Formula, Case, Functional, Remark, Result
the aqueous oxidation of the Si-Ge bond of SiH(GeH3)(OH)-GeH3 (a cluster model of SiGe) by H2O2 with F⁻, "3 further explicit waters, etchant at 1 mol/L, its parts already together, multistep oxidation", ωB97M-V/SMD//B3LYP-D4, this method missed its lab check; ωB97M-V's barriers for Ge and SiGe are far above those from measured etch rates, Gibbs energy of activation at 25 °C taken as the largest increase from the reactants or any preceding minimum 67.5 kJ/mol; per-bond log10 TST rate (rate in s⁻¹) for 1 M preassociated etchant at T = 25 °C 1.0
bare amorphous InGaZnO4, "N atom (bonded to 2 C and Ta, and to Ga of the surface) of intact adsorbed Ta(NMe2)5, coverage 0.86 per nm²", PBEsol ΔSCF on r2SCAN+rVV10 geometries, "not checked against measurements; one small patch, and a learned potential made the glass; partly dissociated, with a bond stretched by over 18%; at best metastable, as a reacted form is lower; a bond of the surface opens", "core-level N 1s binding-energy shift relative to N bonded to 2 C and Ta in gaseous Ta(NMe2)5, a mean over 5 such atoms 1.24 eV"
silicon nitride (Si3N4), "lattice Si atom given an initial recoil energy, structure: β-Si3N4, coordination: 4 N, cell: 182 atoms, temperature: 0 K, knock-on direction: approx. 3° off [0001], angle from direction to a bonded neighbor: 31°, impact parameter: 0.1 Å to Si 2.9 Å ahead", r2SCAN molecular dynamics, not checked against measurements; from the kinematics of one head-on collision with a free atom, E_min of Xe ions to transfer E_d (any surviving defect) 176 eV; minimum electron kinetic energy to reach the recoil threshold for any residual lattice damage 752 keV
CO2* → CO* + O* over Ru(10-15) with a CO precoverage of 8.9 per nm², slab area 1.35 × 10⁻¹⁴ cm² per cell, harmonic transition-state theory on rev-vdW-DF2, "this method missed its lab check on clean surfaces' barriers; the layer rearranges into a higher form than its reference, and a lower one may exist; the search may have missed a lower arrangement of the layer; any barrier to entering the layer is left out", "log₁₀ of the reaction probability per gas-surface collision at 300 °C, without blocking by the layer -5.9"